Computed values

B2 ruthenium monosilicide, lead-on-silicon substitution, 1 in 16
functional: GGA-PBEsol
DOS within ~0.4 eV of E_F: 0.194 states/eV per atom